{"compound": "a-HfO2 (6.7 OH/nm²)", "system": "reaction [C2H3O2]* + Hf(NO3)4 → NO3* + [C2H3O2]Hf(NO3)3* at a full inhibitor layer of acetic acid (bound by AcOH + OH* → C2H3O2* + H2O; 6.7 per nm²), less one molecule per cell,, at a gas pressure of 10 Pa, in a 1.19 nm² simulation cell", "method": "transition-state theory on HSE06-D3(BJ)//r2SCAN+rVV10", "remark": "not checked against measurements; from a constrained structure, not a true saddle; one patch of a glass that a learned potential made; the product can fall back, so it assumes a further step that takes 1 s; with estimated vibrations", "log10 of the net rate per site in s⁻¹, ignoring competing reactions (150 °C)": -12.7, "log10 of the net rate per site in s⁻¹, ignoring competing reactions (250 °C)": -12.8, "log10 of the net rate per site in s⁻¹, ignoring competing reactions (350 °C)": -13.3}